Simulation summary

Na2Ba2H3F3 [#115], at 12 GPa | DFT (PBEsol) | atomic volume 12.4 Å3/atom
Ta5VN3 [#8] | MACE-MPA-0 (machine-learned potential) | atomic volume 13.1 Å3/atom
WMoO4 [P-6m2], +1% biaxial strain in the (0001) plane | PBE+D3(BJ) | theoretical Eg 0.22 eV
Co4B3 [#15], (100)-plane biaxial strain: +1.5% | MACE-MPA-0 (machine-learned potential) | elastic strain energy 5.409 meV/atom | average in-plane normal stress (+ tensile, − compressive) 6.680 GPa
V2MnCoAs2 [R3m], -3% biaxial strain in the (11-20) plane | DFT (PBE) | lowest zone-center optical phonon frequency (negative if imaginary) 140.1 cm^-1
HfTa2Nb2Si5 [#160] | SevenNet-0 (machine-learned potential) (remark: doubtful: it relaxed to a cell whose proportions differ from the given one's by over 8%) | bulk modulus B 145 GPa
HfTiN [#65], (010)-plane biaxial strain: -2% | PET-OMat-S (machine-learned potential) | atomic volume 13.6 Å3/atom
ordered W0.75Mo0.25SSe [#6], +1.5% uniaxial deformation along [010] | HSE06@PBE | theoretical minimum direct band gap 1.706 eV
Fe2MnPd3Ni2 [#47] | MACE-MPA-0 (machine-learned potential) (remark: not the ground state) | bulk modulus B 155 GPa
zinc metastannate [#12], +3.6% strain along [010], no Poisson relaxation | MACE-MPA-0+D3(BJ) (machine-learned potential) | elastic strain energy 12.67 meV/atom | uniaxial stress (+ tensile, − compressive) 8.778 GPa
CoAuCu [#156] | MACE-MPA-0 (machine-learned potential) | atomic volume 14.0 Å3/atom
ferroelectric lithium niobate [#161], (0001)-plane biaxial strain: -1.5% | DFT (PBE) | lattice parameter a 5.108 Å | cell parameter along the c axis 14.13 Å | density 4.614 g/cc | average nearest-neighbour interatomic distance 1.913 Å | shortest bond length from Nb to its first coordination sphere 1.882 Å | longest Nb–X distance (X = first-shell neighbor) 1.882 Å; vs experimental value: unstrained LiNbO3 (R3c): density = 4.64 g/cm³ (298 K); unstrained LiNbO3 (hexagonal, R3c): a = 5.147, c = 13.862 Å